Task: estimate the r²SCAN result for an additional N atom in a-TiSi (mean of the per-cell values) (remark: not checked against measurements; a site's energy may be too low, if the glass itself settled; a learned potential made the glass).
Answer: zero-point correction to the solution energy at the most stable site (from N2 gas) 0.02 eV and zero-point correction to the activation energy of diffusion -0.03 eV

Q: What does r²SCAN give for an additional Cl atom in a-TaN (mean of the per-cell values) (remark: not checked against measurements; a most stable site has a host atom moved to another place, and a lower one may have been missed; the glass itself settled at a site, which makes this unsure; a learned potential made the glass)?
A: The zero-point correction to the solution energy at the most stable site (from Cl2 gas) is 0.04 eV.

Task: estimate the r²SCAN result for an additional O atom in a-Ru$_{50}$Ta$_{50}$ (mean of the per-cell values) (remark: not checked against measurements; a learned potential made the glass).
Answer: zero-point correction to the solution energy at the most stable site (from triplet O2 gas) 0.03 eV, zero-point correction to the activation energy of permeation (from triplet O2 gas) 0.01 eV and zero-point correction to the activation energy of diffusion -0.02 eV

Task: estimate the r²SCAN result for an additional F atom in a-Mo$_2$C (mean of the per-cell values) (remark: not checked against measurements; a most stable site has a host atom moved to another place, and a lower one may have been missed; a site's energy may be too low, if the glass itself settled; a learned potential made the glass).
Answer: zero-point correction to the solution energy at the most stable site (from F2 gas) 0.03 eV

Task: estimate the r²SCAN result for an additional H atom in a-Cu$_{50}$Zr$_{50}$ (mean of the per-cell values) (remark: this method missed its lab check on diffusion barriers; a learned potential made the glass).
Answer: zero-point correction to the solution energy at the most stable site (from H2 gas) 0.08 eV, zero-point correction to the activation energy of permeation (from H2 gas) 0.04 eV and zero-point correction to the activation energy of diffusion -0.04 eV

Task: estimate the r²SCAN result for an additional O atom in a-W$_4$N (mean of the per-cell values) (remark: not checked against measurements; the glass itself settled at a site, which makes this unsure; a most stable site has a host atom moved to another place, and a lower one may have been missed; a learned potential made the glass).
Answer: zero-point correction to the solution energy at the most stable site (from triplet O2 gas) 0.04 eV and zero-point correction to the activation energy of diffusion -0.02 eV